First-principles data

Q: What does DFT (LDA) give for Sr₃NiAl₃Ge₂ (P6̄2m)?
A: The electronic density of states near the Fermi level (within about 0.4 eV) is 0.477 states/eV per atom.

Q: What does DFT-PBEsol give for the (100) surface plane of PrAu₂Si₂ (I4/mmm) (8.5 Å film)?
A: The electron work function is 4.1 eV.

Q: What does DFT-r2SCAN give for Ga replacing Al (next to 3 Ag, 6 Al and 3 Co) in Co₂AgAl₂ (R3m) (1 in 14) (remark: doubtful: the cells may be in different spin or electronic states, so their differences needn't come from the stated change)?
A: The a-axis length is 2.733 angstrom, the length of lattice vector c is 31.51 angstrom, the average bond length at the dopant site (12 nearest neighbors) is 2.710 angstrom and the lattice volume change on a per-atom basis is 0.688 %.

Task: estimate the DFT-r2SCAN result for Au replacing Ag in AgCuFe₂O₄ (P6̄m2) (1 in 4).
Answer: M_tot per cell 40 Bohr magnetons and maximum spin magnetic moment on a single atom 4.052 Bohr magnetons